DFT results

Mo4IrRh3 (I4/mmm) by HSE06 hybrid DFT -> density of states within about 0.4 eV of the Fermi level 0.423 states/eV per atom, highest zone-centre vibration of the computed cell 232.9 cm⁻¹, energy of mixing from MoIr and MoRh in the P4/mmm structure -4.801 meV/atom
Ti4NiPd intermetallic (P4/mmm, no. 123) by r2SCAN meta-GGA -> density of states within about 0.4 eV of the Fermi level 0.766 states/eV per atom
Co2RhNi3Mg6 intermetallic (Immm, no. 71) by r²SCAN+SOC -> density of states within about 0.4 eV of the Fermi level 0.644 states/eV per atom
La2Ni2Zn intermetallic (C2/m, no. 12) by optPBE-vdW -> density of states within about 0.4 eV of the Fermi level 0.863 states/eV per atom